First-principles data

Formula	Space group	Case	Functional	Remark	Result
MgIn3	R-3m, No. 166	-	r²SCAN	-	density of states within about 0.4 eV of the Fermi level 0.374 states/eV per atom; highest zone-centre vibration of the computed cell 166.3 cm⁻¹
NbWS3Se	P1, No. 1	Te dopant on a Se site (next to 2 Nb and 1 W), site fraction 1/4	r2SCAN+D3(BJ)-ATM	-	density of states within about 0.4 eV of the Fermi level 0.400 states/eV per atom
TiReSi	P-62m, No. 189	neutral missing Si atom (6-fold site), supercell size: 27 atoms	r2SCAN+D3(BJ)-ATM	-	density of states within about 0.4 eV of the Fermi level 0.523 states/eV per atom
W2MoGeSi5	P1	Pb substituting for Ge, 1 in 4	r2SCAN+SOC	-	density of states within about 0.4 eV of the Fermi level 0.122 states/eV per atom
Au2S3I	R-3m, No. 166	neutral missing I atom, supercell size: 24 atoms	GGA-PBE	-	density of states within about 0.4 eV of the Fermi level 0.546 states/eV per atom
h-TiAl2	-	Sc dopant on a Ti site, site fraction 1/12	GGA-PBE	-	density of states within about 0.4 eV of the Fermi level 0.503 states/eV per atom
Mo3ReS8	Pmm2, No. 25	As dopant on a S site (site 3 of 4), 6.25% As doping	r2SCAN+D3(BJ)	doubtful: the average over energy may be far from the value at the Fermi level itself, and can even change the other way	density of states within about 0.4 eV of the Fermi level 0.265 states/eV per atom
hexagonal ReB2	-	C dopant on a B site, site fraction 1/16	rSCAN	doubtful	density of states within about 0.4 eV of the Fermi level 0.190 states/eV per atom